First-principles data

GGA-PBEsol predicts that the Mg4La2PtPd (0 1 0) surface [Amm2] (10.7 Å slab) has a γ_surf of 1.1 J/m2. LDA predicts that Cd3S2O [Cc] has a calculated band-gap energy of 0.3 eV. GGA-PBEsol gives CsTmS2 [R-3m] a maximum atom-resolved spin moment of 1.645 μ_B. r²SCAN gives the CaCu2Ge (10-10) surface [P63/mmc] (3.6 Å slab) a nearest-neighbor distance averaged over all atoms of 2.509 Å, a film thickness t from the outermost nuclear positions of 2.265 Å and a smallest interatomic separation of 2.411 Å. GGA-PBEsol gives TaTi2Cr3P3 [Amm2] a polycrystalline longitudinal sound velocity of 7.495 km/s, an isotropic aggregate VS of 4.360 km/s and a ΘD (elastic) of 619.2 K. GGA-PBEsol predicts that a neutral vacant Sc site (VSc) in ScNi2Si [P63/mmc] (32 atoms per supercell) has a mean density of states in a window of roughly ±0.4 eV centred on EF of 0.562 states/eV per atom. PET-OMat-S (machine-learned potential) predicts that the TiNb2Mo4Al (10-10) surface [R-3m] (5.2 Å slab) has a γ_surf of 2.3 J/m2. HSE06+D3 predicts that a sheet of Hf3Zr2S4Se6 [Cm] (1 layer) has a calculated band-gap energy of 1.4 eV. MS0 gives Ba4Au2AsP [P2/m] a calculated widest gap in the density of states around EF of 0.776 eV and a calculated energy of the lowest unoccupied state relative to the highest occupied state of 0.776 eV. r²SCAN gives Sn substituting for As (SnAs) (next to 1 As and 3 Re) in Re3As7 [Im-3m] (1/28 substitution) a substitution energy of -0.2 eV. HSE06 gives the Ag3Sn (1 0 0) surface [Imm2] (9.4 Å slab) (remark: doubtful: it includes the strain energy of another functional's geometry) a γ_surf of 0.7 J/m2. HSE06 predicts that Sr8Ca [I4/mmm] has a calculated band-gap energy of 0.0 eV.